DFT results

| crystal | space group | case | functional | remark | result |
|---|---|---|---|---|---|
| monoclinic HfO2 | - | Be(Hf), charge -2 | r2SCAN | such values missed their lab check, which had only other elements; the frozen core may make Hf's shifts 10 to 20% too large | initial-state Hf 4f binding-energy shift from the perfect crystal (one atom 3.8 Å from the defect's centre) -0.56 eV |
| monoclinic HfZrO4 (hafnium zirconium oxide) | Pc, no. 7 | F(O)-Mg(Hf) associate, polar orthorhombic phase, Hf and Zr in alternate (001) planes, charge -1, on the O site with 2 Hf at 2.04 to 2.13 Å and 1 Zr at 2.17 Å | r2SCAN | such values missed their lab check, which had only other elements; the frozen core may make Hf's shifts 10 to 20% too large | initial-state Hf 4f binding-energy shift from the perfect crystal (one atom 3.0 Å from the defect's centre) 0.06 eV; initial-state Hf 4f binding-energy shift from the perfect crystal (one atom 3.8 Å from the defect's centre) -0.28 eV |